First-principles data

At the r²SCAN+rVV10 level, Mg-V co-doped wurtzite AlN with 16.7% Mg and 8.33% V on the cation sites (stress-free, one quasi-random Al36Mg8V4N48 cell) shows a longitudinal acoustic velocity along c (open circuit) of 9.97 km/s.